Calculated properties

| formula | functional | remark | log₁₀ of an upper limit to the reaction efficiency per collision at 100 °C in the high-pressure limit | log₁₀ of an upper limit to the reaction efficiency per collision at 200 °C in the high-pressure limit | log₁₀ of an upper limit to the reaction efficiency per collision at 300 °C in the high-pressure limit | log₁₀ of an upper limit to the reaction efficiency per collision at 400 °C in the high-pressure limit |
|---|---|---|---|---|---|---|
| AlF<sub>3</sub> + GeH<sub>4</sub> → AlHF<sub>2</sub> + GeH<sub>3</sub>F (gas-phase ligand exchange) | collision-limit rate theory on ωB97M-V//ωB97X-D3(BJ) | not checked against measurements; no saddle was found, and the real rate may be far lower | -14.1 | -10.8 | -8.8 | -7.3 |
| Ti(CH<sub>3</sub>)<sub>3</sub>Br + Al(CH<sub>3</sub>)<sub>3</sub> → Ti(CH<sub>3</sub>)<sub>4</sub> + Al(CH<sub>3</sub>)<sub>2</sub>Br (gas-phase ligand exchange) | collision-limit rate theory on ωB97M-V//ωB97X-D3(BJ) | not checked against measurements; no saddle was found, and the real rate may be far lower | -4.2 | -3.3 | -2.7 | -2.3 |
| Ga(C<sub>2</sub>H<sub>5</sub>)(CH<sub>3</sub>)<sub>2</sub> + Al(CH<sub>3</sub>)<sub>3</sub> → Ga(CH<sub>3</sub>)<sub>3</sub> + Al(C<sub>2</sub>H<sub>5</sub>)(CH<sub>3</sub>)<sub>2</sub> (gas-phase ligand exchange) | collision-limit rate theory on ωB97M-V//ωB97X-D3(BJ) | not checked against measurements; no saddle was found, and the real rate may be far lower | -0.6 | -0.5 | -0.5 | -0.5 |
| TiHBr<sub>3</sub> + AlH<sub>3</sub> → TiH<sub>2</sub>Br<sub>2</sub> + AlH<sub>2</sub>Br (gas-phase ligand exchange) | collision-limit rate theory on ωB97M-V//ωB97X-D3(BJ) | not checked against measurements; no saddle was found, and the real rate may be far lower; the pair may be trapped as a complex | -2.7 | -1.8 | -1.3 | -0.9 |